We ran r2SCAN+rVV10 on the (0001) face of ErGeSe₃ (No. 148) and found that its surface energy per unit area is 0.14 J/m².
We ran DFT (r2SCAN) on the (1 1 0) face of KInTe₂ (No. 140) and found that its surface energy per unit area is 0.20 J/m².
When the (32̄1̄2) face of KAg₃GaTa₃O₁₂ (No. 148) is calculated with DFT (r2SCAN), the surface energy per unit area is 0.99 J/m².
When the (0 1 0) face of CaSi₂S₅ (No. 12) is calculated with DFT (r2SCAN) (remark: perhaps lowered by a distortion), the surface energy per unit area is 0.23 J/m².
We ran DFT (r2SCAN) on the (2 1 0) face of TlAgF₂ (No. 62) and found that its surface energy per unit area is 0.21 J/m².
When the (2 0 1) face of Sc₃CoSb₂ (No. 62) is calculated with DFT (r2SCAN), the surface energy per unit area is 1.06 J/m².
We ran DFT (r2SCAN) on the (101̄4) face of ordered Mg₀.₅Zn₀.₅SiO₃ (No. 146) and found that its surface energy per unit area is 1.09 J/m².
We ran DFT (r2SCAN) on the (1 1 0) face of Pd₂ZnSi (No. 225) and found that its surface energy per unit area is 0.97 J/m².
When the (3 1 1) face of magnesium scandium selenide spinel is calculated with DFT (r2SCAN), the surface energy per unit area is 0.67 J/m².
We ran r2SCAN+rVV10 on the (1 2 0) face of β-trilithium vanadate and found that its surface energy per unit area is 0.68 J/m².
We ran DFT (r2SCAN) on the (001) surface of Pt5InSi (P4/mmm) and found that its surface energy per unit area is 1.69 J/m².
When the (1 0 0) face of LiInHfZrS₆ (No. 15) is calculated with r2SCAN+rVV10, the surface energy per unit area is 0.67 J/m².
When the (101̄0) face of HfZr₂WC₄ (No. 186) is calculated with DFT (r2SCAN), the surface energy per unit area is 2.46 J/m².
We ran DFT (r2SCAN) on the (1 0 0) face of ordered Mg₀.₂₅Hg₀.₇₅Se (No. 215) (remark: may be polar) and found that its surface energy per unit area is 1.20 J/m².
When the (1 1 0) face of K₂ZnSe₂ (No. 72) is calculated with r2SCAN+rVV10, the surface energy per unit area is 0.35 J/m².
We ran DFT (r2SCAN) on the (001) surface of SrAl4O7 (C2/c) and found that its surface energy per unit area is 1.47 J/m².